crystal & case & functional & remark & Si 2p BE shift vs. the same atom without the defect [eV] \\
\hline
SiO2 on 4H-SiC(1-100) & Si atom (bonded to 1 O at 1.76 Å and 3 C at 1.81 Å; 0.0 Å from the defect's centre; 0.6 Å into the 4H-SiC from the interface) at a Si dangling bond (backed by three C) (charge +1; 0.6 Å into the 4H-SiC from the interface) in a stack & r2SCAN ΔSCF on HSE06 geometries & atoms' shifts narrowly missed their lab check; one small model of the interface; the frozen core made Si's shifts 12% too large in test molecules & 1.93 \\